Simulation summary

Calculations on InCrO2 in R-3m (+1.5% (11-20) biaxial strain) with PBEsol yield a lowest zone-center optical phonon frequency (negative if imaginary) of 60.47 1/cm.